orthorhombic MgSiSb2O8 [Amm2]; r2SCAN; volume 12.5 Å³/atom
tetragonal SnSeN2S [I-4m2], +2% uniaxial deformation along [110]; WC; volume 16.3 Å³/atom